Computed values

Task: estimate the harmonic transition-state theory on rev-vdW-DF2 result for the reaction Zr(N(CH3)2)3(Cp)* + H* → Zr(N(CH3)2)2(Cp)* + HN(CH3)2* on Al-terminated D023-ZrAl3(110) (remark: this method missed its lab check on barriers; the saddle is only one stage's, and another may be higher; DFT didn't follow the whole path).
Answer: log10(kf/s⁻¹) at 200 °C, per site at unit coverages 1.4, log10(kf/s⁻¹) at 300 °C, per site at unit coverages 3.4, log10(kf/s⁻¹) at 400 °C, per site at unit coverages 4.8 and log10 of the reverse rate constant in s⁻¹ at 300 °C, per site at unit coverages -7.4

Task: estimate the r²SCAN with half a core hole result for an O atom (neighbours Ga at 1.82 Å (which has 4 O), Ga at 1.88 Å (4 O), Zn at 1.99 Å (4 O)) in a-GaZnO (Ga:Zn = 2:1) (melt-quench model no. 6, without defects, 1 eV smearing, energy calibration from the experimental ZnO peak position) (remark: such values missed their lab check; a learned potential made the glass).
Answer: O K-edge XANES onset energy at σ = 0.25 Mb 532.44 eV, intensity-weighted mean energy of the O K-edge absorption (528–548 eV) 539.71 eV, photon energy of the 1st of 3 absorption maxima at the oxygen K edge 534.1 eV, position of the 2nd of 3 oxygen K-edge absorption peaks 540.0 eV and O K-edge XAS peak energy E_peak (3rd of 3) 542.0 eV

Q: What does r²SCAN on HSE06 geometries give for a substitutional Au dopant complexed with Cr at an interstitial site in Si (charge +1, spin 1, about C3v symmetry, nucleus: Si with 3 Si at 2.35 to 2.40 Å, 1 Au at 2.49 Å and 1 Cr at 2.72 Å, 2.72 Å from the atom with the most spin, mean of 3 alike) (remark: may be spin-contaminated)?
A: The local spin population from Voronoi analysis is -0.156 electrons.

Task: estimate the r²SCAN-D4/SMD//B3LYP-D4 result for Ga–O bond cleavage in GaCl2(H2O)-OGa(OH)2(H2O) (a cluster model of Ga2O3) by H3PO4 in aqueous solution (explicit solvation by 3 further H2O, 1 mol dm⁻³ etchant, mechanism in which the metal first coordinates the new ligand) (remark: this method missed its lab check; a structure keeps a stray imaginary mode; includes the metal's uptake of water; the metal may hold too few waters; forms with a further bridge, which can be much lower, were left out).
Answer: ΔG(separated reactants → intermediate) at 25 °C, with the bond still intact and a new ligand other than water on the metal -39.4 kJ/mol

Task: estimate the HSE result for N at an interstitial site in alpha-Al2O3 (spin-polarized, total moment 1 μB at charge state 0 and 0 μB at charge state -1, not the lowest-energy structure but a metastable one at charge state -1) (remark: such energies were too low in their lab check).
Answer: vertical emission energy for radiative electron capture at charge state 0 2.56 eV, vertical electron photoionization energy of the defect in charge state -1 5.80 eV, vertical transition energy for radiative hole capture, initial charge state -1 2.31 eV and vertical photoionization energy for hole emission from charge state 0 5.55 eV

Task: estimate the r²SCAN result for Sn-site Ir in rutile O2Sn (net magnetization 1 μB (q = +2), 2 μB (q = +1)) (remark: one charge would lose its carrier to a band; such energies were too low in their lab check).
Answer: vertical emission energy for radiative electron capture at charge state +2 1.35 eV and vertical photoionization energy for hole emission from charge state +2 0.43 eV

Q: What does GGA-PBEsol give for a 6-atom Re cluster on bare RuAl(110) (lowest flat-lying form)?
A: The closest Re···Re contact within the cluster is 2.31 angstrom, the distance to the nearest surface Ru atom is 2.39 angstrom, the net Bader charge of the cluster is -1.23 e, the Hirshfeld-partitioned net spin moment on the supported cluster is 0.0 Bohr magnetons and the cluster–substrate binding energy excluding the relaxation of the detached cluster (positive = bound) is 21.30 eV.

Task: estimate the PBEsol on HSE06 geometries result for O-site N complexed with In-site Zn in bixbyite In2O3 (charge +3, spin 1/2, on the In site with 6 O at a mean 2.19 Å, about C1 symmetry, nucleus: In with 5 O at 2.07 to 2.17 Å, 3.69 Å from the atom with the most spin).
Answer: local spin population from Voronoi analysis 0.002 electrons

Q: What does rev-vdW-DF2 give for the band of the Si-O stretch of OH bonded to Si (mixed with the motion of the slab's own bonds; bend of OH bonded to Si; the higher in wavenumber of 2 such; 6 modes per cell) at the reacting site before the step O-MoOCl3* + H2O → O-MoOCl2(OH)* + HCl (earlier: MoOCl4 binds at O-H and loses Cl as HCl) on α-cristobalite SiO2(101) with a single-silanol density of 4.9 nm⁻² (1.6 nm² supercell) (remark: not checked against measurements)?
A: The IR band intensity per simulation cell (electric field along the surface normal) is 590 km/mol.

Q: What does RPBE on rescaled r²SCAN geometries give for a free-standing 1.1 nm thick (100) film of CuAl2 (I4/mcm) (11 atomic layers, both faces Al-terminated and cut 1.09 Å above the next Al layer, with 3.5 H atoms/nm² adsorbed in an ordered layer on the top face) (remark: this method missed its lab check on elements' work functions; partly reconstructed from the ideal cut)?
A: The average work function of the top and bottom surfaces is 4.48 eV.

Q: What does r²SCAN ΔSCF on r²SCAN+rVV10 geometries give for a Cl atom (bonded to Ge; 4.0 Å above the adsorbate-free surface's top heavy atom) of intact adsorbed GeCl4 on p(2×2)-O/Ir(111) (0.25 ML, fcc hollow) (adsorbate coverage of 0.98 per nm²) (remark: not checked against measurements; at best metastable, as a reacted form is lower)?
A: The Cl 2p3/2 binding energy shift relative to Cl bonded to Ge in gas-phase GeCl4 (work function of the adsorbate-free surface added) is -2.77 eV, the Cl 2p3/2 BE shift, initial-state part (adsorbate-free surface WF added, reference: Cl bonded to Ge in gas-phase GeCl4) is -0.68 eV and the Cl 2p3/2 BE shift due to final-state effects, referenced to Cl bound to Ge in GeCl4 vapor (WF of the adsorbate-free surface added to the BE) is -2.09 eV.

Task: estimate the GGA-PBEsol result for the band of the antisymmetric deformation of CH3 bonded to N (the lower in wavenumber of 2 such; one mode per cell) at the reacting site after the step Hf(NMe2)4 → Hf(NMe2)3* + NMe2* on Ru(0001), with a quarter layer of O in hcp hollows (2×2) (1.0 nm² supercell) (remark: such values missed their lab check in r2SCAN+rVV10; the product may have lower forms).
Answer: harmonic normal-mode frequency 1269 cm-1